Simulation summary

clean TiN(100), reaction [C2H3O2]* + Ru(EtCp)(NC4H4) → EtCp* + [C2H3O2]Ru(NC4H4)* (Ru(EtCp)(NC4H4) = (ethylcyclopentadienyl)(pyrrolyl)ruthenium) at a full inhibitor layer of acetic acid (bound by AcOH → C2H3O2* + ½ H2; 5.6 per nm²), 1.78 nm² surface unit cell, gas-phase pressure of 10 Pa / transition-state theory on r²SCAN+rVV10 (remark: not checked against measurements; from a constrained structure, not a true saddle; its electronic state is in doubt; with estimated vibrations) / log10 of the prefactor of the reaction from the adsorbed state in s⁻¹ (250 °C): 13.1 / log10 of the rate constant of the reaction from the adsorbed state in s⁻¹ (250 °C): -35.7
a-WO3 surface (4.1 OH nm⁻²) representing the native oxide of tungsten, reaction C5H13O2Si* + H2 → C5H14O2Si + H* at a full inhibitor layer of trimethoxy(propyl)silane (bound by Si(nPr)(OMe)3 + H* → SiC5H13O2* + CH4O; 2.0 per nm²), 1.46 nm² surface unit cell, gas-phase pressure of 10 Pa / transition-state theory on r²SCAN+rVV10 (remark: this method missed its lab check on layers' densities and losses; one patch of a glass that a learned potential made; the saddle covers only part of the step; with estimated vibrations) / log10 of the prefactor of the reaction from the adsorbed state in s⁻¹ (250 °C): 10.0 / log10 of the rate constant of the reaction from the adsorbed state in s⁻¹ (250 °C): -13.4
(0001)-oriented wurtzite ZnO with a hydroxyl-terminated surface carrying 5.6 bridged OH groups/nm², reaction MoCl5 → MoCl4* + Cl* at a full inhibitor layer of (dimethylamino)trimethylsilane (bound by SiMe3(NMe2) + H* → SiC3H9* + C2H7N; 2.8 per nm²), 1.44 nm² surface unit cell, gas-phase pressure of 10 Pa / transition-state theory on r²SCAN+rVV10 (remark: not checked against measurements; from a constrained structure, not a true saddle; the polar slab has an unscreened field; the top may be a constrained point on the way into the layer; with estimated vibrations) / log10 of the prefactor of the reaction from the adsorbed state in s⁻¹ (400 °C): 11.4 / log10 of the rate constant of the reaction from the adsorbed state in s⁻¹ (400 °C): 7.5
clean W(110) surface, reaction SiH3(NiPr2) → SiH3* + NiPr2* (SiH3(NiPr2) = (diisopropylamino)silane) at a full inhibitor layer of butanethiol (bound by BuSH → C4H9S* + ½ H2; 6.1 per nm²), 1.48 nm² surface unit cell, gas-phase pressure of 10 Pa / transition-state theory on r²SCAN+rVV10 (remark: not checked against measurements; from a constrained structure, not a true saddle; the inhibitors move aside, over an unknown barrier; with estimated vibrations) / log10 of the prefactor of the reaction from the adsorbed state in s⁻¹ (250 °C): 12.0 / log10 of the rate constant of the reaction from the adsorbed state in s⁻¹ (250 °C): -53.2
amorphous TiO2 with 4.1 OH per nm², carrying the product of O-H* + Ru(dmpd)2 → O-Ru(dmpd)* + Hdmpd, reaction Ru(dmpd)* + H2 → RuH* + Hdmpd, 1.46 nm² cell, gas at 10 Pa / transition-state theory on r²SCAN+rVV10 (remark: not checked against measurements; one patch of a glass that a learned potential made; the precursor's own reaction is doubtful; with estimated vibrations) / log10 of the prefactor of the reaction from the adsorbed state in s⁻¹ (250 °C): 12.7 / log10 of the rate constant of the reaction from the adsorbed state in s⁻¹ (250 °C): 10.1
bare Cu(111), reaction [C3H7O]* + Ru(EtCp)2 → EtCp* + [C3H7O]Ru(EtCp) (Ru(EtCp)2 = bis(ethylcyclopentadienyl)ruthenium) at a full inhibitor layer of isopropanol (bound by iPrOH → C3H7O* + ½ H2; 3.4 per nm²), 1.48 nm² cell, gas at 10 Pa / transition-state theory on r²SCAN+rVV10 (remark: not checked against measurements; a lower path may exist; an inhibitor lifts off the surface, over an unknown barrier; from a constrained structure, not a true saddle; includes a rearrangement of the surface; the products lie above the transition state; the top may be a constrained point on the way into the layer; with estimated vibrations) / log10 of the prefactor of the reaction from the adsorbed state in s⁻¹ (250 °C): 13.9 / log10 of the rate constant of the reaction from the adsorbed state in s⁻¹ (250 °C): -8.7
Mo(110) + (2×1)-O(3-fold hollow) at θ = 1/2, reaction O-[C3H9Si]* + Hf(NMe2)4 → O-Hf(NMe2)3* + [C3H9Si]NMe2 (Hf(NMe2)4 = tetrakis(dimethylamido)hafnium) at a full inhibitor layer of (dimethylamino)trimethylsilane (bound by SiMe3(NMe2) → SiC3H9* + C2H6N*; 1.1 per nm²), 1.82 nm² surface unit cell, gas-phase pressure of 10 Pa / transition-state theory on r²SCAN+rVV10 (remark: not checked against measurements; from a constrained structure, not a true saddle; the top is only an upper limit; the top may be a constrained point on the way into the layer; with estimated vibrations) / log10 of the prefactor of the reaction from the adsorbed state in s⁻¹ (250 °C): 7.8 / log10 of the rate constant of the reaction from the adsorbed state in s⁻¹ (250 °C): -9.8
O-Ru(cymene)(chd·H)*-decorated amorphous Ta2O5 (4.7 OH per nm²), made by O-H* + Ru(cymene)(chd) → O-Ru(cymene)(chd·H)*, reaction Ru(cymene)(chd·H)* + H2 → Ru(chd·H)(H2)* + cymene (with the co-reactant's H-H bond parted), 1.27 nm² surface unit cell, gas-phase pressure of 10 Pa / transition-state theory on r²SCAN+rVV10 (remark: not checked against measurements; a lower path may exist; an approximate top, which may be no true saddle; an unconfirmed saddle; one patch of a glass that a learned potential made; the slab has a lower form; with estimated vibrations) / log10 of the prefactor of the reaction from the adsorbed state in s⁻¹ (250 °C): 11.8 / log10 of the rate constant of the reaction from the adsorbed state in s⁻¹ (250 °C): 1.0
clean Ru(0001) surface, reaction [C8H18O3P]* + HfCl4 → Cl* + [C8H18O3P]HfCl3* at a full inhibitor layer of octylphosphonic acid (bound by OctPO3H2 → PC8H18O3* + ½ H2; 5.7 per nm²), 1.57 nm² surface unit cell, gas-phase pressure of 10 Pa / transition-state theory on r²SCAN+rVV10 (remark: not checked against measurements; a lower path may exist; from a constrained structure, not a true saddle; the top may be a constrained point on the way into the layer; with estimated vibrations) / log10 of the prefactor of the reaction from the adsorbed state in s⁻¹ (250 °C): 12.4 / log10 of the rate constant of the reaction from the adsorbed state in s⁻¹ (250 °C): -21.5
amorphous HfO2 surface bearing 6.7 OH groups per nm², reaction O-[C4H12NSi]* + Hf(NMe2)4 → O-Hf(NMe2)3* + [C4H12NSi]NMe2 (Hf(NMe2)4 = tetrakis(dimethylamido)hafnium) at a full inhibitor layer of bis(dimethylamino)dimethylsilane (bound by SiMe2(NMe2)2 + H* → SiC4H12N* + C2H7N; 1.7 per nm²), 1.19 nm² surface unit cell, gas-phase pressure of 10 Pa / transition-state theory on r²SCAN+rVV10 (remark: not checked against measurements; a higher saddle may lie on the way; an unconfirmed saddle; one patch of a glass that a learned potential made; other bonds change too; with estimated vibrations) / log10 of the prefactor of the reaction from the adsorbed state in s⁻¹ (250 °C): 8.3 / log10 of the rate constant of the reaction from the adsorbed state in s⁻¹ (250 °C): -8.2
hydroxylated (0001) surface of hexagonal La2O3 with 10.0 OH groups per nm², reaction O-H* + MoF6 → O-MoF5* + HF (with that O pulled off the surface in the product's settled form), 1.20 nm² surface unit cell, gas-phase pressure of 10 Pa / transition-state theory on r²SCAN+rVV10 (remark: this method missed its lab check on sticking probabilities; a higher saddle may lie on the way; an unconfirmed saddle; an upper limit; includes a surface proton's move; the slab has a lower form; the surface has many forms, and lower ones may exist) / log10 of the prefactor of the reaction from the adsorbed state in s⁻¹ (250 °C): 11.9 / log10 of the rate constant of the reaction from the adsorbed state in s⁻¹ (250 °C): -4.7
clean p(2×2)-reconstructed Ge(100) surface with asymmetric dimers, reaction PH2(tBu) → PH2* + tBu* (PH2(tBu) = (tert-butyl)phosphine), 1.28 nm² surface unit cell, gas-phase pressure of 10 Pa / transition-state theory on r²SCAN+rVV10 (remark: this method missed its lab check on sticking probabilities; a higher saddle may lie on the way; a lower path may exist; a structure isn't fully relaxed; an approximate top, which may be no true saddle; with estimated vibrations) / log10 of the prefactor of the reaction from the adsorbed state in s⁻¹ (250 °C): 12.7 / log10 of the rate constant of the reaction from the adsorbed state in s⁻¹ (250 °C): -5.9
Si0.5Ge0.5(100) surface with each dimer's Si bearing OH and its Ge bearing H, on alternate sides of the dimer row, reaction Ge-H* + MoCl5 → Ge-MoCl4* + HCl, 1.22 nm² surface unit cell, gas-phase pressure of 10 Pa / transition-state theory on r²SCAN+rVV10 (remark: this method missed its lab check on sticking probabilities; a higher saddle may lie on the way; an unconfirmed saddle; one random arrangement of the alloy; with estimated vibrations) / log10 of the prefactor of the reaction from the adsorbed state in s⁻¹ (250 °C): 13.3 / log10 of the rate constant of the reaction from the adsorbed state in s⁻¹ (250 °C): 5.4
β-Si3N4(0001) with 6.0 OH and 6.0 NH per nm², carrying the product of Ru(chd)(CO)3 → Ru(chd)(CO)2* + CO, reaction Ru(chd)(CO)2* + H2 → Ru(chd)(CO)(H2)* + CO, 1.50 nm² surface unit cell, gas-phase pressure of 10 Pa / transition-state theory on r²SCAN+rVV10 (remark: not checked against measurements; the reference surface relaxed to a lower form; the slab has a lower form; with estimated vibrations) / log10 of the prefactor of the reaction from the adsorbed state in s⁻¹ (250 °C): 11.0 / log10 of the rate constant of the reaction from the adsorbed state in s⁻¹ (250 °C): -4.8
bare W-terminated (0001) surface of WC, reaction Hf(NMe2)4 → Hf(NMe2)3* + NMe2* (Hf(NMe2)4 = tetrakis(dimethylamido)hafnium) at a full inhibitor layer of aniline (bound by aniline → C6H6N* + ½ H2; 3.4 per nm²), 0.88 nm² surface unit cell, gas-phase pressure of 10 Pa / transition-state theory on r²SCAN+rVV10 (remark: not checked against measurements; crowded by its periodic images; from a constrained structure, not a true saddle; the layer has a lower form; with estimated vibrations) / log10 of the prefactor of the reaction from the adsorbed state in s⁻¹ (250 °C): 8.3 / log10 of the rate constant of the reaction from the adsorbed state in s⁻¹ (250 °C): -54.8
Si(100)-(2×1), with one Cl on each dimer atom, reaction RuCp2 → Ru(C5H5)* + C5H5* (opening one of the surface's Si-Si bonds; RuCp2 = bis(cyclopentadienyl)ruthenium), 1.18 nm² cell, gas at 10 Pa / transition-state theory on r²SCAN+rVV10 (remark: this method missed its lab check on sticking probabilities; with estimated vibrations) / log10 of the prefactor of the reaction from the adsorbed state in s⁻¹ (250 °C): 11.7 / log10 of the rate constant of the reaction from the adsorbed state in s⁻¹ (250 °C): -24.6